Computed values

compound, symmetry, theory, calculated direct band gap [eV], bandgap calculated with spin–orbit coupling (SOC) [eV]
PuRb4F10, #12, r2SCAN+U, 1.88, 1.71